Sc4IrCu3 in P4/mmm by r²SCAN → ε_1 at 633 nm -1.7, imaginary part of the dielectric constant at a wavelength of 633 nm 9.2
La₆PdZn₅ in Cmmm, orthorhombic by r²SCAN → ε_1 at 633 nm -3.8, imaginary part of the dielectric constant at a wavelength of 633 nm 20
Y2NiGa in P21/m by r²SCAN → ε_1 at 633 nm -3.4, imaginary part of the dielectric constant at a wavelength of 633 nm 15
ordered TiGa₁.₅Al₁.₅ in Pmmm, orthorhombic by r²SCAN → ε_1 at 633 nm 5.6, imaginary part of the dielectric constant at a wavelength of 633 nm 15
LaNiAl4 in Cmcm by r²SCAN → ε_1 at 633 nm -1.6, imaginary part of the dielectric constant at a wavelength of 633 nm 25
Zr₂AlGe in P2₁/m, monoclinic by r²SCAN → ε_1 at 633 nm 6.4, imaginary part of the dielectric constant at a wavelength of 633 nm 17
La2Rh4AuGe3 in P-4m2 by r²SCAN → ε_1 at 633 nm -0.22, imaginary part of the dielectric constant at a wavelength of 633 nm 18
NbV₃Ga₂ in C2/m, monoclinic by r²SCAN → ε_1 at 633 nm 5.2, imaginary part of the dielectric constant at a wavelength of 633 nm 25
CaCuSi in P6̄m2, hexagonal by r²SCAN → ε_1 at 633 nm -7.4, imaginary part of the dielectric constant at a wavelength of 633 nm 15
Ba₅SnCl₅ in C2/m, monoclinic by r2SCAN+rVV10 → ε_1 at 633 nm 2.5, imaginary part of the dielectric constant at a wavelength of 633 nm 3.8
Bi₃Te₂Se in P3̄m1, trigonal by r2SCAN+rVV10 → ε_1 at 633 nm 19, imaginary part of the dielectric constant at a wavelength of 633 nm 40
Ni₃Ga in I4/mmm, tetragonal by r²SCAN → ε_1 at 633 nm -13, imaginary part of the dielectric constant at a wavelength of 633 nm 21
ZrCu4Al in P6/mmm by r²SCAN → ε_1 at 633 nm -7.0, imaginary part of the dielectric constant at a wavelength of 633 nm 11
MgPdGa₄ in Cmcm, orthorhombic by r²SCAN → ε_1 at 633 nm -14, imaginary part of the dielectric constant at a wavelength of 633 nm 37
Sr2CaPd4Zn3 in P-4m2 by r²SCAN → ε_1 at 633 nm -8.6, imaginary part of the dielectric constant at a wavelength of 633 nm 12
BaMg6Bi4 in I4/mmm by r2SCAN+rVV10 → ε_1 at 633 nm 3.6, imaginary part of the dielectric constant at a wavelength of 633 nm 19
Mg5Pt6In in Immm by r²SCAN → ε_1 at 633 nm -6.8, imaginary part of the dielectric constant at a wavelength of 633 nm 16
Ti2Co2Sn in R-3m by r²SCAN → ε_1 at 633 nm 6.2, imaginary part of the dielectric constant at a wavelength of 633 nm 27
Ca₅Rh₁₉P₁₂ in P6̄2m, hexagonal by r²SCAN → ε_1 at 633 nm 5.1, imaginary part of the dielectric constant at a wavelength of 633 nm 23
La8RuAu2 in C2/m by r²SCAN → ε_1 at 633 nm -8.2, imaginary part of the dielectric constant at a wavelength of 633 nm 21
La2Au3Si3 in Pmmn by r²SCAN → ε_1 at 633 nm 4.6, imaginary part of the dielectric constant at a wavelength of 633 nm 18
La₂Pd₄ZnSn₃ in P4̄m2, tetragonal by r²SCAN → ε_1 at 633 nm -3.3, imaginary part of the dielectric constant at a wavelength of 633 nm 13
ScTi₂Pt₉ in P4/mmm, tetragonal by r²SCAN → ε_1 at 633 nm 22, imaginary part of the dielectric constant at a wavelength of 633 nm 38
Sr₃Pt₂Cu₄ in C2/m, monoclinic by r²SCAN → ε_1 at 633 nm 2.4, imaginary part of the dielectric constant at a wavelength of 633 nm 11